Computed values

Q: What does DFT-HSE06 give for Y2Cu4Bi5 (I4/mmm)?
A: The computed band gap is 0.00 eV.

Q: What does DFT-HSE06 give for V6ON5 (I4/mmm) (on the lattice of Nb6ON5)?
A: The computed band gap is 0.00 eV.